amorphous InGaO_x (In/Ga = 1/5), Ga atom (neighbours O at 1.93, 1.93, 1.95, 1.97 and 2.25 Å; H at 1.89 Å; nearest metal Ga at 2.97 Å; 1.89 Å from the defect) at interstitial H (charge -1; as H on metal; nearest metals Ga at 1.9 Å, In at 1.9 Å, Ga at 3.0 Å, Ga at 3.2 Å and Ga at 3.5 Å) by r2SCAN (remark: not checked against measurements; a learned potential made the glass; usually not the lowest form at this charge; without the cell's charged background, about 0.2 eV higher per unit of positive charge; with the core hole its sign may differ) -> Ga 1s BE shift (initial state only) vs. mean Ga BE of the defect-free film 0.27 eV, initial-state contribution to the Ga 1s binding energy shift, referenced to the same atom with no defect present 0.33 eV